DFT results

At the r2SCAN level, hexagonal WC (tungsten carbide) (space group P-6m2) (WC prototype, isotropic in-plane tensile strain in (10-10), out-of-plane dimension relaxed) shows a bond distance r_W–C (bond with the largest elongation, ε_biaxial = 0%) of 2.199 Å, a bond distance r_W–C (bond with the largest elongation, ε_biaxial = 0.8%) of 2.211 Å, a bond distance r_W–C (bond with the largest elongation, ε_biaxial = 2%) of 2.231 Å, a bond distance r_W–C (bond with the largest elongation, ε_biaxial = 4%) of 2.265 Å, a bond distance r_W–C (bond with the largest elongation, ε_biaxial = 6%) of 2.301 Å and a bond distance r_W–C (bond with the largest elongation, ε_biaxial = 8%) of 2.339 Å.